formula	symmetry	functional	result
Al8P5As3	Pm	HSE06	density 2.890 g/cm³; mean distance to the nearest neighbour 2.386 Å; lattice constant a 7.856 Å; lattice constant b 3.927 Å; lattice constant c 11.77 Å; β of the conventional cell 109.5 °
SnH3BCl5NSi	P21/m	r2SCAN+D3(BJ)	hole mass (harmonic mean over directions) 3.150 m_e